Computed values

Calculations on an ordered monolayer of the thiol C4H10S (R-SH → RS* + H*, R = butyl, H* on a surface anion) on bare AlN(10-10) (2.59 molecules per nm², 2 per cell) with optB88-vdW on rev-vdW-DF2 geometries (remark: not checked against measurements) yield a monolayer formation energy per molecule from the uncoated substrate and the vapor (negative values favorable) of -3.42 eV.